With r²SCAN, we obtain for VTc6C [R-3] a magnetization M of 0.0 μ_B/atom.
With r²SCAN, we obtain for Al2GeTe [I-42d] a magnetization M of 0.0 μ_B/atom.
Calculations on nickel(II) sulfide [F-43m] with r²SCAN yield a magnetization M of 0.0 μ_B/atom.
Calculations on Hf3Be2C4 [C2/c] with r²SCAN yield a magnetization M of 0.0 μ_B/atom.
Calculations on CaAl4ON4 [R3m] with r²SCAN yield a magnetization M of 0.0 μ_B/atom.
With r²SCAN, we obtain for Pd2CuZn2Al [P4/mmm] a magnetization M of 0.0 μ_B/atom.
Calculations on Cs4Mg3Br2Cl8 [Cmce] with r²SCAN yield a magnetization M of 0.0 μ_B/atom.
With r²SCAN, we obtain for Cs5SnP3 [Pnma] a magnetization M of 0.0 μ_B/atom.
With rev-vdW-DF2, we obtain for Ge5Te2 [P-4m2] a magnetization M of 0.0 μ_B/atom.
With r²SCAN, we obtain for Li2Ni9Ga6Ge2 [R-3m] a magnetization M of 0.0 μ_B/atom.
With r²SCAN, we obtain for Ta2ReAu3 [P4/nmm] a magnetization M of 0.0 μ_B/atom.
Calculations on ordered Hf0.75Zr0.25O2 [P-42m] with GGA-PBEsol yield a magnetization M of 0.0 μ_B/atom.
With HSE06+D3, we obtain for WTeSe [Pnma] a magnetization M of 0.0 μ_B/atom.
With r²SCAN, we obtain for Pa3Ge2 [P4/mbm] a magnetization M of 0.0 μ_B/atom.
With HSE06, we obtain for Os3Al2Ge2Si [P-4n2] a magnetization M of 0.0 μ_B/atom.
With r²SCAN, we obtain for NaLa3In2Se8 [Cmc21] a magnetization M of 0.0 μ_B/atom.
Calculations on Ti2Ta2C3O [R-3m] with r²SCAN yield a magnetization M of 0.0 μ_B/atom.
With r2SCAN+U, we obtain for Sr2HoMoO6 [P21/c] (remark: 4f moments left out) a magnetization M of 0.1 μ_B/atom.
With HSE06+D3, we obtain for Ag2MgSiS4 [I-4] a magnetization M of 0.0 μ_B/atom.
With r2SCAN+U, we obtain for Hg2Ni3TeO8 [P4332] (remark: the magnetic order is undecided) a magnetization M of 0.1 μ_B/atom.
Calculations on HgZnO2 [R-3m] with HSE06 yield a magnetization M of 0.0 μ_B/atom.
Calculations on ThZr6Ni7In3PbBi3 [R3] with r²SCAN yield a magnetization M of 0.0 μ_B/atom.
Calculations on Ba2MoO5 [Pna21] with r²SCAN yield a magnetization M of 0.0 μ_B/atom.
With r²SCAN, we obtain for MgHf3N4 [P63/mmc] a magnetization M of 0.0 μ_B/atom.
Calculations on YB2C4 [Pm] with r²SCAN yield a magnetization M of 0.0 μ_B/atom.
Calculations on indium(III) iodide [P-3] with r²SCAN yield a magnetization M of 0.0 μ_B/atom.
With r²SCAN, we obtain for LiNd2O3 [Pmmn] (remark: 4f moments left out) a magnetization M of 0.0 μ_B/atom.
Calculations on strontium tellurite [Pbcn] with HSE06 yield a magnetization M of 0.0 μ_B/atom.
With HSEsol, we obtain for chalcopyrite copper gallium sulfide a magnetization M of 0.0 μ_B/atom.
Calculations on Pb4AsSe3 [Pm-3m] with r2SCAN+rVV10 yield a magnetization M of 0.1 μ_B/atom.
With r²SCAN, we obtain for Sc3Ru3RhSn [R-3m] a magnetization M of 0.0 μ_B/atom.
With r²SCAN, we obtain for Zn5Ga6O14 [P-1] a magnetization M of 0.0 μ_B/atom.